Calculated properties

* RbHgSbSe3 [P21/c], (001) surface, ending in Hg over Se: r2SCAN+rVV10 Δz of surface Hg (positive away from the slab center) 0.13 Å
* V3Co20B6(100) surface [Fm-3m, cubic], terminated by half a layer of V over B: r2SCAN Δz of surface V (positive away from the slab center) -0.38 Å